First-principles data

compound  symmetry  functional  absorption cross section per particle volume (C_abs/V) for a small sphere immersed in water, 400 to 700 nm [μm²/μm³]  absorption cross section per particle volume (C_abs/V) for a small sphere immersed in water, 700 to 1350 nm [μm²/μm³]
YRhC2  Amm2  DFT (r2SCAN)  13  6.3
Sc2SbTe  R3m  r2SCAN+rVV10  13  6.4
HfZr2As3  Immm  DFT (r2SCAN)  18  10
NpSi₂  No. 141  DFT (r2SCAN)  15  4.5
La2Ag2Sn  P4/mbm  DFT (r2SCAN)  19  6.2
SrCaIr₂N₂  No. 115  DFT (r2SCAN)  25  5.5
Ti₂Zn₂C  No. 166  DFT (r2SCAN)  14  2.9
Ba3Nb2S7  I4/mmm  r2SCAN+rVV10  9.3  15
LaAu₆Al  No. 123  DFT (r2SCAN)  26  3.8
CaSn₅  No. 191  DFT (r2SCAN)  8.0  1.9
Pd₃Ge  No. 71  DFT (r2SCAN)  24  5.0
Ca₄In₂Ga  No. 166  DFT (r2SCAN)  30  5.2
TiZn₄  No. 74  DFT (r2SCAN)  15  5.6
HfPt₂Zn₂  No. 70  DFT (r2SCAN)  12  3.3
V₂MoFe  No. 123  DFT (r2SCAN)  8.9  3.9
Ca₃Pt₄Ge₄  No. 71  DFT (r2SCAN)  16  7.4
HfTaGe  No. 62  DFT (r2SCAN)  13  5.0
HfTaV4  F-43m  DFT (r2SCAN)  9.7  4.0
Y₃Ge₂S  No. 71  DFT (r2SCAN)  20  11
Ti₄N₃S  No. 194  DFT (r2SCAN)  31  3.2
Ti6GaSb2  P-62m  DFT (r2SCAN)  15  4.6
RuRh₄In₅  No. 123  DFT (r2SCAN)  18  6.7
Y3Nb2Al9  Immm  DFT (r2SCAN)  14  4.9
LaBi2Cu2O4S2  I4/mmm  r2SCAN+rVV10  4.8  0.93
Sc2RuAu  Fm-3m  DFT (r2SCAN)  20  6.8
CaRh₄Si₂  No. 136  DFT (r2SCAN)  13  4.7
MgAu₇  No. 225  DFT (r2SCAN)  30  1.2
Mg₇Ga₂  No. 162  DFT (r2SCAN)  5.0  1.4
Sr2Ga3Al  Fmmm  DFT (r2SCAN)  16  5.2
NiAu₄Zn₃  No. 123  DFT (r2SCAN)  20  2.7
ScTiSnC  No. 164  DFT (r2SCAN)  14  4.5
Hg₄TeSe₂S  No. 121  r2SCAN+rVV10  12  3.0